First-principles data

compound & symmetry & system & functional & remark & formation energy [eV per atom] & measured \\
\hline
Sr$_{3}$Sn$_{2}$O$_{7}$ & Cmcm & - & r²SCAN & - & -2.58 & - \\
InGa$_{3}$Al$_{2}$N$_{6}$ & R3 & - & PBEsol & - & -0.80 & - \\
scheelite rubidium perrhenate & - & - & SevenNet-0 (machine-learned potential) & - & -1.93 & formation enthalpy = -1102.9 kJ/mol (298 K) \\
La2RuRh3Si2P2 & C2 & - & PBEsol & - & -1.11 & - \\
CsAuTeSe2 & C2/c & - & r²SCAN+D4 & doubtful: it includes the strain energy of another functional's geometry & -0.54 & - \\
Ca$_{2}$SnS$_{3}$O & Pmc2$_{1}$ & - & LDA & doubtful: it includes the strain energy of another functional's geometry & -1.79 & - \\
TaNbMoP3 & Cm & - & AM05 & doubtful: it includes the strain energy of another functional's geometry & -0.94 & - \\
VNi$_{12}$Sb$_{3}$ & P4/mmm & - & r²SCAN+rVV10 & - & -0.13 & - \\
MgZrO$_{3}$ (magnesium zirconium trioxide) & Pnma & - & optPBE-vdW & doubtful: it includes the strain energy of another functional's geometry & -3.30 & - \\
CdI2-type titanium(IV) telluride & - & free-standing 2D crystal, 1L nanosheet & r²SCAN+rVV10 & doubtful: it includes the strain energy of another functional's geometry & -0.74 & - \\
Ba2N2F & C2/c & - & vdW-DF-C09 & doubtful: it includes the strain energy of another functional's geometry & -1.94 & - \\
Pt$_{3}$AgCu$_{8}$ & C2/m & - & r²SCAN & - & -0.11 & - \\
Ni$_{7}$AgAu$_{4}$In$_{4}$ & P$\bar{4}$3m & - & r²SCAN & - & -0.06 & - \\
In$_{4}$GeS$_{3}$ & Pmmn & - & r²SCAN & - & -0.43 & - \\
Ag5Te2S & C2/c & - & WC & doubtful: it includes the strain energy of another functional's geometry & 0.10 & - \\
Hf$_{2}$ZrTaFe$_{8}$ & P3m1 & - & SevenNet-0 (machine-learned potential) & - & -0.34 & - \\
Al$_{2}$Si$_{2}$O$_{7}$ & C2/m & - & MACE-MPA-0+D3(BJ) (machine-learned potential) & - & -3.05 & Al2Si2O7 (phase not stated): formation enthalpy = -767.5 kcal/mol (298 K) \\
MgMnCu$_{2}$S$_{4}$ & I$\bar{4}$2m & - & r²SCAN+rVV10 & doubtful: it includes the strain energy of another functional's geometry & -0.85 & - \\
Sc$_{3}$Pt$_{2}$Ag$_{3}$ & P$\bar{6}$2m & - & PBEsol & - & -0.71 & - \\
Ni$_{2}$MnFe & C2 & - & PBEsol & doubtful & 0.02 & - \\
BaY$_{4}$In$_{5}$ & P4/mmm & - & r²SCAN+SOC & - & -0.61 & - \\
PtV$_{2}$S$_{6}$ & C2/m & - & r²SCAN+D3(BJ) & - & -0.84 & - \\
In3Ga5Se4S4 & Pm & - & PET-OMat-S+D3(BJ) (machine-learned potential) & - & -0.59 & - \\
MoIr$_{6}$Ga & P4/mmm & - & OFR2 & - & -0.28 & - \\
InAsP2Se6 & P21 & - & HSE06 & - & -0.16 & - \\
La$_{2}$CuNiRu$_{2}$Ge$_{4}$ & C222 & - & r²SCAN+rVV10 & - & -0.62 & - \\
SrMg$_{2}$Y & P4/mmm & - & PBEsol & - & -0.06 & - \\
Sr$_{6}$Te$_{3}$S$_{2}$Se & C2 & - & LDA & doubtful: it includes the strain energy of another functional's geometry & -2.08 & - \\
MgTiIrAl & F$\bar{4}$3m & - & PET-OMAD-S (machine-learned potential) & - & -0.59 & - \\
PdGeSe$_{4}$ & P2/m & - & r²SCAN+D3(BJ) & - & -0.27 & - \\
Hf$_{2}$MoSi$_{2}$ & P4/mbm & - & PET-MAD-S 1.6 (machine-learned potential) & - & -0.84 & - \\
Nb$_{4}$SbSe$_{8}$ & F$\bar{4}$3m & - & PBEsol & - & -0.71 & - \\